First-principles data

1. Rb2LiCrI6 (rubidium lithium chromium iodide), (10-10) thin film, slab thickness of about 14 Å, surface indexed in the ordered cell: DFT (PBEsol) lattice parameter a 6.874 angstrom, unit cell dimension b 7.878 angstrom, mean nearest-neighbor separation 2.917 angstrom, vertical height h between the lowest and highest atoms 11.25 angstrom
2. Si4CSn3 (space group Pmm2): r2SCAN meta-GGA lattice parameter a 3.932 angstrom, unit cell dimension b 7.991 angstrom, unit cell dimension c 5.591 angstrom, density 4.542 g/cc, mean nearest-neighbor separation 2.258 angstrom, mean nearest-neighbour (NN) distance of tin for a coordination number of 4 2.578 angstrom
3. KNaCd2BiSb (space group Cm): r2SCAN meta-GGA lattice parameter a 8.483 angstrom, unit cell dimension b 4.904 angstrom, unit cell dimension c 8.880 angstrom, density 5.553 g/cc, mean nearest-neighbor separation 3.073 angstrom, mean nearest-neighbour (NN) distance of cadmium for a coordination number of 7 3.091 angstrom
4. BaLaTi2O5 (barium lanthanum titanium oxide) (space group P4/mmm), Ca substitutional on Ba, sublattice concentration 1/4: r2SCAN meta-GGA lattice parameter a 3.959 angstrom, unit cell dimension c 7.662 angstrom, avg. dopant–NN distance (12 neighbors) 2.819 angstrom, volume change per atom -1.195 %
5. TiPdGe (space group P31m), Nb substituting for Ti, 1 in 9: r2SCAN meta-GGA lattice parameter a 6.583 angstrom, unit cell dimension c 3.739 angstrom, avg. dopant–NN distance (11 neighbors) 2.874 angstrom, volume change per atom 0.205 %
6. CaRh6Ge3Sb (space group P-6m2): r2SCAN meta-GGA lattice parameter a 7.309 angstrom, unit cell dimension c 3.837 angstrom
7. Be12Mo (space group I4/mmm): r2SCAN meta-GGA lattice parameter a 7.208 angstrom, unit cell dimension c 4.199 angstrom; vs observed: a = 7.251, c = 4.234 Å (D2b)
8. Hf4S3Se3Te2 (space group Cm), Cl substitutional on Se (site 2 of 3), sublattice concentration 1/6: r2SCAN+D3(BJ) lattice parameter a 26.12 angstrom, unit cell dimension b 3.736 angstrom, unit cell dimension c 6.462 angstrom, avg. dopant–NN distance (3 neighbors) 2.640 angstrom, volume change per atom -0.818 %
9. SrCu2O3 (strontium copper oxide) (space group Cmmm), Sc substitutional on Sr, sublattice concentration 1/9: r2SCAN meta-GGA lattice parameter a 3.936 angstrom, unit cell dimension b 11.41 angstrom, unit cell dimension c 3.443 angstrom, avg. dopant–NN distance (8 neighbors) 2.346 angstrom, volume change per atom -2.312 %
10. In6Al2P5As3 (space group P1), Sn substitutional on P (site 3 of 5), sublattice concentration 1/10: r2SCAN meta-GGA lattice parameter a 4.136 angstrom, unit cell dimension b 7.227 angstrom, unit cell dimension c 14.61 angstrom, avg. dopant–NN distance (4 neighbors) 2.749 angstrom, volume change per atom 2.036 %
11. Sn3Ge2Si (space group Cm): r2SCAN meta-GGA lattice parameter a 14.21 angstrom, unit cell dimension b 4.303 angstrom, unit cell dimension c 6.103 angstrom, density 5.214 g/cc, mean nearest-neighbor separation 2.526 angstrom, lattice parameter β (conventional cell) 115.3 °
12. CaV4O8 (calcium vanadium oxide) (space group P1): r2SCAN meta-GGA lattice parameter a 3.039 angstrom, unit cell dimension b 6.639 angstrom, unit cell dimension c 7.221 angstrom
13. In2Ga2NSb3 (space group C2): r2SCAN meta-GGA lattice parameter a 12.87 angstrom, unit cell dimension b 6.002 angstrom, unit cell dimension c 5.988 angstrom
14. Mo4P3As5 (space group Cm): r2SCAN meta-GGA lattice parameter a 8.870 angstrom, unit cell dimension b 3.263 angstrom, unit cell dimension c 13.39 angstrom
15. VW3Se8 (vanadium tungsten selenide) (space group Pmm2): r2SCAN+D3(BJ) lattice parameter a 3.303 angstrom, unit cell dimension b 12.90 angstrom, unit cell dimension c 5.730 angstrom
16. La2Cr2CSi2 (space group I4/mmm): r2SCAN meta-GGA lattice parameter a 4.016 angstrom, unit cell dimension c 16.36 angstrom, density 5.667 g/cc, mean nearest-neighbor separation 2.294 angstrom, mean shortest distance from La to any other atom 2.541 angstrom
17. A15 Nb3Pt (space group Pm-3n), Ni substitutional on Pt, doped with 12.5% nickel: r2SCAN meta-GGA lattice parameter a 5.160 angstrom, avg. dopant–NN distance (12 neighbors) 2.844 angstrom, volume change per atom -0.635 %
18. güggenite (MgCu2O3), P substitutional on Mg, doped with 25% phosphorus: r2SCAN meta-GGA lattice parameter a 4.002 angstrom, unit cell dimension b 9.725 angstrom, unit cell dimension c 3.013 angstrom, avg. dopant–NN distance (6 neighbors) 1.746 angstrom
19. HfZrTa2Te8 (space group P-3m1), S substituting for Te (site 1 of 4), 1 in 24: r2SCAN+D3(BJ) lattice parameter a 3.830 angstrom, unit cell dimension c 27.03 angstrom, avg. dopant–NN distance (3 neighbors) 2.432 angstrom, volume change per atom -0.704 %
20. stannite Cu2ZnSiS4 (space group I-42m), Te substituting for S, 1 in 16: r2SCAN meta-GGA lattice parameter a 5.272 angstrom, unit cell dimension c 10.57 angstrom, avg. dopant–NN distance (4 neighbors) 2.523 angstrom, volume change per atom 2.656 %
21. BaS3 (space group Aea2), Bi substituting for S (5-fold site), 1 in 24: HSE06 hybrid DFT lattice parameter a 7.257 angstrom, unit cell dimension b 8.373 angstrom, unit cell dimension c 7.737 angstrom, avg. dopant–NN distance (2 neighbors) 2.490 angstrom, volume change per atom 1.653 %
22. NaBe4As3 (sodium beryllium arsenide) (space group P4/mmm): r2SCAN meta-GGA lattice parameter a 3.722 angstrom, unit cell dimension c 9.442 angstrom
23. intermetallic Mg5LaY2 (space group I4/mmm): r2SCAN meta-GGA lattice parameter a 5.335 angstrom, unit cell dimension c 15.28 angstrom, density 3.347 g/cc, mean nearest-neighbor separation 3.218 angstrom, minimum nearest-neighbour distance 3.203 angstrom
24. intermetallic FePd6In (space group P4/mmm), Cd substitutional on In, sublattice concentration 1/4: DFT (PBEsol) lattice parameter a 3.904 angstrom, unit cell dimension c 7.757 angstrom, avg. dopant–NN distance (12 neighbors) 2.805 angstrom, volume change per atom -0.176 %